Computed values

Formula, Space group, Method, Remark, Result, expt.
Ca2ZnO3, "Cmc21, orthorhombic", r2SCAN meta-GGA, -, "lattice thermal conductivity along the a axis at 300 K from the Boltzmann transport equation with r2SCAN 7.70 W/(m K); lattice thermal cond. κ_latt ∥ b (T = 300 K, r2SCAN, Boltzmann eq.) 8.77 W/(m K); lattice thermal conductivity along [001] at 300 K obtained by solving the BTE with r2SCAN force constants 17.52 W/(m K); phonon MFP at 50% of cumulative κ_L at 300 K from the Boltzmann transport equation with r2SCAN 35.6 nm; isotope-pure κ_ph at T = 300 K, averaged over directions (BTE, r2SCAN) 11.52 W/(m K); four-phonon contribution to the total scattering rate of heat-carrying phonons at 300 K (BTE, r2SCAN) 6.1 %", -
delafossite CuCoO2, R-3m, r2SCAN meta-GGA, -, "lattice thermal conductivity along the a axis at 300 K from the Boltzmann transport equation with r2SCAN 108.04 W/(m K); lattice thermal cond. κ_latt ∥ b (T = 300 K, r2SCAN, Boltzmann eq.) 108.04 W/(m K); lattice thermal conductivity along [001] at 300 K obtained by solving the BTE with r2SCAN force constants 109.96 W/(m K); phonon MFP at 50% of cumulative κ_L at 300 K from the Boltzmann transport equation with r2SCAN 136.2 nm; isotope-pure κ_ph at T = 300 K, averaged over directions (BTE, r2SCAN) 111.22 W/(m K); four-phonon contribution to the total scattering rate of heat-carrying phonons at 300 K (BTE, r2SCAN) 12.3 %", -
defect chalcopyrite HgIn2Te4, -, r2SCAN+rVV10, -, "lattice thermal conductivity along the a axis at 300 K from the Boltzmann transport equation with r2SCAN 1.53 W/(m K); lattice thermal cond. κ_latt ∥ b (T = 300 K, r2SCAN, Boltzmann eq.) 1.53 W/(m K); lattice thermal conductivity along [001] at 300 K obtained by solving the BTE with r2SCAN force constants 1.45 W/(m K); phonon MFP at 50% of cumulative κ_L at 300 K from the Boltzmann transport equation with r2SCAN 54.5 nm; isotope-pure κ_ph at T = 300 K, averaged over directions (BTE, r2SCAN) 1.51 W/(m K); four-phonon contribution to the total scattering rate of heat-carrying phonons at 300 K (BTE, r2SCAN) 17.0 %", -
CdZnSi2P4, "I-4, tetragonal", r2SCAN meta-GGA, -, "lattice thermal conductivity along the a axis at 300 K from the Boltzmann transport equation with r2SCAN 15.75 W/(m K); lattice thermal cond. κ_latt ∥ b (T = 300 K, r2SCAN, Boltzmann eq.) 15.75 W/(m K); lattice thermal conductivity along [001] at 300 K obtained by solving the BTE with r2SCAN force constants 14.81 W/(m K); phonon MFP at 50% of cumulative κ_L at 300 K from the Boltzmann transport equation with r2SCAN 415.5 nm; isotope-pure κ_ph at T = 300 K, averaged over directions (BTE, r2SCAN) 15.96 W/(m K); proportion of the scattering of heat-conducting phonons due to four-phonon processes at 300 K with the r²SCAN meta-GGA 6.9 %", -
Ga2GeSe, "I-42d, tetragonal", r2SCAN+rVV10, -, "lattice thermal conductivity along the a axis at 300 K from the Boltzmann transport equation with r2SCAN 10.82 W/(m K); lattice thermal cond. κ_latt ∥ b (T = 300 K, r2SCAN, Boltzmann eq.) 10.82 W/(m K); lattice thermal conductivity along [001] at 300 K obtained by solving the BTE with r2SCAN force constants 10.25 W/(m K); phonon MFP at 50% of cumulative κ_L at 300 K from the Boltzmann transport equation with r2SCAN 92.8 nm; isotope-pure κ_ph at T = 300 K, averaged over directions (BTE, r2SCAN) 10.91 W/(m K); four-phonon contribution to the total scattering rate of heat-carrying phonons at 300 K (BTE, r2SCAN) 10.2 %", -
MnScO3, "P21/c, monoclinic", r2SCAN meta-GGA, without scattering by spins, "lattice thermal conductivity along the a axis at 300 K from the Boltzmann transport equation with r2SCAN 3.24 W/(m K); lattice thermal cond. κ_latt ∥ b (T = 300 K, r2SCAN, Boltzmann eq.) 3.61 W/(m K); lattice thermal conductivity along [001] at 300 K obtained by solving the BTE with r2SCAN force constants 3.00 W/(m K); isotope-pure κ_ph at T = 300 K, averaged over directions (BTE, r2SCAN) 3.16 W/(m K); maximum directional lattice thermal conductivity at 300 K from the Boltzmann transport equation with r2SCAN 3.61 W/(m K)", -
In6MoO12, "R-3, rhombohedral", r2SCAN meta-GGA, -, "lattice thermal conductivity along the a axis at 300 K from the Boltzmann transport equation with r2SCAN 2.06 W/(m K); lattice thermal cond. κ_latt ∥ b (T = 300 K, r2SCAN, Boltzmann eq.) 2.06 W/(m K); lattice thermal conductivity along [001] at 300 K obtained by solving the BTE with r2SCAN force constants 2.52 W/(m K); phonon MFP at 50% of cumulative κ_L at 300 K from the Boltzmann transport equation with r2SCAN 12.7 nm; isotope-pure κ_ph at T = 300 K, averaged over directions (BTE, r2SCAN) 2.22 W/(m K); four-phonon contribution to the total scattering rate of heat-carrying phonons at 300 K (BTE, r2SCAN) 10.9 %", -
CaSc2O4, "Pnma, orthorhombic", r2SCAN meta-GGA, -, "lattice thermal conductivity along the a axis at 300 K from the Boltzmann transport equation with r2SCAN 4.85 W/(m K); lattice thermal cond. κ_latt ∥ b (T = 300 K, r2SCAN, Boltzmann eq.) 11.43 W/(m K); lattice thermal conductivity along [001] at 300 K obtained by solving the BTE with r2SCAN force constants 4.78 W/(m K); phonon MFP at 50% of cumulative κ_L at 300 K from the Boltzmann transport equation with r2SCAN 20.1 nm; isotope-pure κ_ph at T = 300 K, averaged over directions (BTE, r2SCAN) 7.05 W/(m K); four-phonon contribution to the total scattering rate of heat-carrying phonons at 300 K (BTE, r2SCAN) 9.0 %", -
Cs2CaSe2, "Ibam, orthorhombic", r2SCAN+rVV10, -, "lattice thermal conductivity along the a axis at 300 K from the Boltzmann transport equation with r2SCAN 0.53 W/(m K); lattice thermal cond. κ_latt ∥ b (T = 300 K, r2SCAN, Boltzmann eq.) 0.36 W/(m K); lattice thermal conductivity along [001] at 300 K obtained by solving the BTE with r2SCAN force constants 0.83 W/(m K); phonon MFP at 50% of cumulative κ_L at 300 K from the Boltzmann transport equation with r2SCAN 4.0 nm; isotope-pure κ_ph at T = 300 K, averaged over directions (BTE, r2SCAN) 0.58 W/(m K); four-phonon contribution to the total scattering rate of heat-carrying phonons at 300 K (BTE, r2SCAN) 17.0 %", -
Ba4GeAs4, "P-43n, cubic", r2SCAN+rVV10, -, "lattice thermal conductivity along the a axis at 300 K from the Boltzmann transport equation with r2SCAN 1.38 W/(m K); lattice thermal cond. κ_latt ∥ b (T = 300 K, r2SCAN, Boltzmann eq.) 1.38 W/(m K); lattice thermal conductivity along [001] at 300 K obtained by solving the BTE with r2SCAN force constants 1.38 W/(m K); phonon MFP at 50% of cumulative κ_L at 300 K from the Boltzmann transport equation with r2SCAN 70.5 nm; isotope-pure κ_ph at T = 300 K, averaged over directions (BTE, r2SCAN) 1.38 W/(m K); four-phonon contribution to the total scattering rate of heat-carrying phonons at 300 K (BTE, r2SCAN) 2.8 %", -
Cu2SiTe2Se, Cmc21, r2SCAN meta-GGA, -, "lattice thermal conductivity along the a axis at 300 K from the Boltzmann transport equation with r2SCAN 4.93 W/(m K); lattice thermal cond. κ_latt ∥ b (T = 300 K, r2SCAN, Boltzmann eq.) 4.82 W/(m K); lattice thermal conductivity along [001] at 300 K obtained by solving the BTE with r2SCAN force constants 5.17 W/(m K); phonon MFP at 50% of cumulative κ_L at 300 K from the Boltzmann transport equation with r2SCAN 119.1 nm; isotope-pure κ_ph at T = 300 K, averaged over directions (BTE, r2SCAN) 5.06 W/(m K); four-phonon contribution to the total scattering rate of heat-carrying phonons at 300 K (BTE, r2SCAN) 12.8 %", -
Cu2ZnSiSe3S, "Cm, monoclinic", r2SCAN meta-GGA, -, "lattice thermal conductivity along the a axis at 300 K from the Boltzmann transport equation with r2SCAN 5.57 W/(m K); lattice thermal cond. κ_latt ∥ b (T = 300 K, r2SCAN, Boltzmann eq.) 5.19 W/(m K); lattice thermal conductivity along [001] at 300 K obtained by solving the BTE with r2SCAN force constants 5.56 W/(m K); phonon MFP at 50% of cumulative κ_L at 300 K from the Boltzmann transport equation with r2SCAN 163.2 nm; isotope-pure κ_ph at T = 300 K, averaged over directions (BTE, r2SCAN) 5.45 W/(m K); four-phonon contribution to the total scattering rate of heat-carrying phonons at 300 K (BTE, r2SCAN) 11.5 %", -
ZrSe2, "P-3m1, trigonal", r2SCAN+rVV10, -, "lattice thermal conductivity along the a axis at 300 K from the Boltzmann transport equation with r2SCAN 10.99 W/(m K); lattice thermal cond. κ_latt ∥ b (T = 300 K, r2SCAN, Boltzmann eq.) 10.99 W/(m K); lattice thermal conductivity along [001] at 300 K obtained by solving the BTE with r2SCAN force constants 2.21 W/(m K); phonon MFP at 50% of cumulative κ_L at 300 K from the Boltzmann transport equation with r2SCAN 52.7 nm; isotope-pure κ_ph at T = 300 K, averaged over directions (BTE, r2SCAN) 8.20 W/(m K); four-phonon contribution to the total scattering rate of heat-carrying phonons at 300 K (BTE, r2SCAN) 7.0 %", -
wurtzite CdTe, -, r2SCAN+rVV10, -, "lattice thermal conductivity along the a axis at 300 K from the Boltzmann transport equation with r2SCAN 3.86 W/(m K); lattice thermal cond. κ_latt ∥ b (T = 300 K, r2SCAN, Boltzmann eq.) 3.86 W/(m K); lattice thermal conductivity along [001] at 300 K obtained by solving the BTE with r2SCAN force constants 4.10 W/(m K); phonon MFP at 50% of cumulative κ_L at 300 K from the Boltzmann transport equation with r2SCAN 86.4 nm; isotope-pure κ_ph at T = 300 K, averaged over directions (BTE, r2SCAN) 3.99 W/(m K); four-phonon contribution to the total scattering rate of heat-carrying phonons at 300 K (BTE, r2SCAN) 36.9 %", "CdTe (F-43m): thermal conductivity = 5.9 W/(m K) (300 K); CdTe (sphalerite, F-43m): thermal conductivity = 5.85 W/(m K) (300 K)"
Ca6ZrSe8, "Fm-3m, cubic", r2SCAN meta-GGA, -, "lattice thermal conductivity along the a axis at 300 K from the Boltzmann transport equation with r2SCAN 4.08 W/(m K); lattice thermal cond. κ_latt ∥ b (T = 300 K, r2SCAN, Boltzmann eq.) 4.08 W/(m K); lattice thermal conductivity along [001] at 300 K obtained by solving the BTE with r2SCAN force constants 4.08 W/(m K); phonon MFP at 50% of cumulative κ_L at 300 K from the Boltzmann transport equation with r2SCAN 24.0 nm; isotope-pure κ_ph at T = 300 K, averaged over directions (BTE, r2SCAN) 4.20 W/(m K); four-phonon contribution to the total scattering rate of heat-carrying phonons at 300 K (BTE, r2SCAN) 7.4 %", -
CsTe4Se2, "P1, triclinic", r2SCAN+rVV10, -, "lattice thermal conductivity along the a axis at 300 K from the Boltzmann transport equation with r2SCAN 0.28 W/(m K); lattice thermal cond. κ_latt ∥ b (T = 300 K, r2SCAN, Boltzmann eq.) 0.20 W/(m K); lattice thermal conductivity along [001] at 300 K obtained by solving the BTE with r2SCAN force constants 0.25 W/(m K); phonon MFP at 50% of cumulative κ_L at 300 K from the Boltzmann transport equation with r2SCAN 7.5 nm; isotope-pure κ_ph at T = 300 K, averaged over directions (BTE, r2SCAN) 0.24 W/(m K); four-phonon contribution to the total scattering rate of heat-carrying phonons at 300 K (BTE, r2SCAN) 15.0 %", -